orthorhombic VSr3O6 (Cmc21)
functional: r²SCAN
shear modulus: 28.3 GPa
Young's modulus: 73.9 GPa
Poisson ratio: 0.31
density: 4.08 g/cm³
hydrostatic bulk modulus: 62.0 GPa
universal anisotropy index: 0.46

cubic Zn6Hf6N (Fd-3m)
functional: r²SCAN
shear modulus: 69.2 GPa
Young's modulus: 175 GPa
Poisson ratio: 0.27
density: 11.6 g/cm³
hydrostatic bulk modulus: 124 GPa
universal anisotropy index: 0.00